r²SCAN gives germanium on the phosphorus site in BaThP$_2$O$_8$ in C2/c (1 in 8) a net μ$_{spin}$ per cell of 1 Bohr magnetons and a largest atomic spin magnetic moment of 0.595 Bohr magnetons. HSE06 predicts that Ga2InB3AsSb5 in Pmm2 has a calculated band-gap energy of 0.00 eV. HSE06 gives AgGaS2 in Pna21 an orientationally averaged effective hole mass (harmonic average) of 0.549 m_e. MACE-MPA-0 (machine-learned potential) predicts that strontium on the barium site in Ba$_2$Pd$_3$Ga$_4$Sn in C222 (1 in 6) has an energy of substitution of -0.13 eV. HSE06 predicts that aluminum on the gallium site in Zr$_2$PdGa in P4/mmm (12.5% Al) has a density of states N(E) averaged over approximately E$_F$ ± 0.4 eV of 0.616 states/eV per atom. PBEsol predicts that the (001) surface of PtBiS in P213 (9.4 Å film) has a density of states N(E) averaged over approximately E$_F$ ± 0.2 eV of 0.362 states/eV per atom. PET-OMat-S (machine-learned potential) predicts that a neutral carbon-site vacancy in Ti$_3$ZnC$_2$ MAX phase (48-atom cell, from the pure elements) has a formation enthalpy of 2.47 eV. LDA predicts that the Cs$_2$LiIrBr$_6$ (11$\bar{2}$0) surface in P$\bar{3}$m1 (11.2 Å film) has a calculated lowest direct band-gap energy E$_{dir}$ of 1.331 eV. r2SCAN+SOC predicts that the Mo$_2$Rh$_2$Pt$_5$ (1 0 0) surface in C2/m (4.1 Å film) has a WF of 5.06 eV. optB88-vdW gives the Au$_3$Cu$_2$ (0 0 1) surface in C2/m (13.4 Å film) a density of states N(E) averaged over approximately E$_F$ ± 0.2 eV of 0.312 states/eV per atom. r²SCAN gives bromine on the iodine site in RbSr$_2$O$_6$I in R$\bar{3}$ (1 in 4) (remark: doubtful) an energy of substitution of 4.78 eV. PBEsol predicts that Pd$_4$CuIn in C2/m has a bulk modulus K of 176 GPa.